DFT results

Formula & Case & Functional & ²⁷Al C$_{Q}$ [MHz] & Integrated spin magnetization in the atom's Voronoi volume [electrons] \\
\hline
AlN (aluminum nitride) & $\mathrm{Mn_{Al}}$, charge +2, spin 1, about C3v symmetry, nucleus: Al with 4 N at 1.89 Å, 5.02 Å from the atom with the most spin & HSE06 & -0.16 & 0.000 \\